Simulation summary

Mo2VReTe8 (Pmm2), Br substituting for Te (next to 2 Mo and 1 Re), 12.5% Br
functional: DFT (LDA)
remark: doubtful
net spin moment of the cell: 0.415 μB

LiCaSb (Pnma, no. 62), Ni-on-Li substitution, sublattice concentration 1/8
functional: DFT-PBEsol
remark: doubtful
net spin moment of the cell: 0.256 μB
largest spin moment on one atom: 0.115 μB

InAl₆P₄As₃ (R3m, no. 160), S-on-P substitution (site 3 of 4), sublattice concentration 1/12
functional: DFT-HSE06
remark: doubtful
net spin moment of the cell: 0.500 μB
largest spin moment on one atom: 0.016 μB

ZnCrAlS₄ (Imma, no. 74), neutral Al on the Zn site, 28-atom host supercell
functional: r²SCAN+rVV10
remark: doubtful: the moment doesn't fit the electron count, so bands are partly filled on this k-mesh
net spin moment of the cell: 12.89 μB
largest spin moment on one atom: 3.036 μB

post-perovskite MgGeO₃, Ir-on-Mg substitution, sublattice concentration 1/6
functional: DFT-r2SCAN
net spin moment of the cell: 1 μB
largest spin moment on one atom: 0.740 μB

Sn7Ge9 (P3m1), neutral Ge vacancy (site 2 of 9), 48-atom cell
functional: DFT-PBEsol
remark: doubtful: the moment doesn't fit the electron count, so bands are partly filled on this k-mesh
net spin moment of the cell: 0.570 μB
largest spin moment on one atom: 0.049 μB

CuSiO₃ (Pmma, no. 51), P-on-O substitution (2-fold site), sublattice concentration 1/18
functional: r²SCAN+rVV10
remark: not the ground state
net spin moment of the cell: 7 μB
largest spin moment on one atom: 0.797 μB

CaGa₄O₇ (C2/c, no. 15), Mo-on-Ca substitution, sublattice concentration 1/4
functional: DFT-PBEsol
remark: doubtful: the moment doesn't fit the electron count, so bands are partly filled on this k-mesh
net spin moment of the cell: 3.778 μB
largest spin moment on one atom: 2.240 μB